First-principles data

[rev-vdW-DF2] adsorbed SiCl4 on Si-terminated Mo3Si(110) carrying 5.9 pre-adsorbed I per nm², 1.35 nm² cell: net charge of the adsorbed species by Bader analysis = -0.02 e, work function change upon adsorption, ΔΦ = -0.04 eV, highest unscaled harmonic adsorbate frequency ω_max = 594 1/cm
[rev-vdW-DF2] CH3 adsorbate on CoSi2(111) (Si termination) precovered with acetylacetonate at 3.4 nm⁻², 1.49 nm² cell, acac: acetylacetonate (remark: the surface itself rearranges; the layer rearranges into a higher form than its reference, and a lower one may exist; the layer has a lower arrangement that the search missed): net charge of the adsorbed species by Bader analysis = -0.66 e, work function change upon adsorption, ΔΦ = -0.33 eV, highest unscaled harmonic adsorbate frequency ω_max = 3050 1/cm
[rev-vdW-DF2] Rh(CH2CHCHCH2)Cp adsorbed on Rh(211) precovered with 7.9 NH per nm², 1.78 nm² cell: net charge of the adsorbed species by Bader analysis = -0.02 e, work function change upon adsorption, ΔΦ = -0.22 eV, highest unscaled harmonic adsorbate frequency ω_max = 3152 1/cm
[rev-vdW-DF2] CH2CH2I adsorbed on Ir(111) precovered with 1.9 (EtCp) per nm², 1.61 nm² cell: net charge of the adsorbed species by Bader analysis = -0.02 e, work function change upon adsorption, ΔΦ = -0.11 eV, highest unscaled harmonic adsorbate frequency ω_max = 2996 1/cm
[rev-vdW-DF2] (CH3)3CN-precovered Mo(110) (2.9 (CH3)3CN per nm²) with adsorbed CH2CH2I, 1.75 nm² cell (remark: an adsorbed state may be short-lived): net charge of the adsorbed species by Bader analysis = -0.69 e, work function change upon adsorption, ΔΦ = 0.43 eV, highest unscaled harmonic adsorbate frequency ω_max = 3134 1/cm
[rev-vdW-DF2] H2 on Al/Rh-terminated RhAl(110) in the presence of preadsorbed chlorine (6.9 × 10¹⁴ atoms/cm²), 1.01 nm² cell: net charge of the adsorbed species by Bader analysis = 0.00 e, work function change upon adsorption, ΔΦ = -0.16 eV, highest unscaled harmonic adsorbate frequency ω_max = 2537 1/cm
[r²SCAN+rVV10] MoCl5 at the H-terminated 4H-SiC(0001) surface, one H atom per topmost Si, coverage 1.02 per nm², intact (remark: the gap nearly closes, so it's sensitive to the cell and method): net charge of the adsorbed species by Bader partitioning = -0.03 e, vacuum-level change caused by the adsorbate = -0.10 eV, absolute Hirshfeld spin moment of the adsorbate = 1.00 Bohr magnetons
[rev-vdW-DF2] AlCl3 adsorbed on Al-terminated RuAl(100) precovered with 2.5 Me-amd per nm², 1.61 nm² cell, Me-amd: N,N'-dimethylacetamidinate (remark: the layer rearranges into a higher form than its reference, and a lower one may exist): net charge of the adsorbed species by Bader analysis = -0.52 e, work function change upon adsorption, ΔΦ = 0.62 eV, highest unscaled harmonic adsorbate frequency ω_max = 457 1/cm